Computed values

ωB97M-V//ωB97X-D3(BJ) run on gaseous Mo(NtBu)Me⁻, triplet, anion of: (tert-butylimido)(methyl)molybdenum finished: electronic energy of the quintet relative to the triplet = 0.44 eV
r²SCAN-D4//ωB97X-D3(BJ) run on gaseous RuCl2(NH2)⁻, triplet, anion of: amidodichlororuthenium finished: electronic energy of the quintet relative to the triplet = 0.14 eV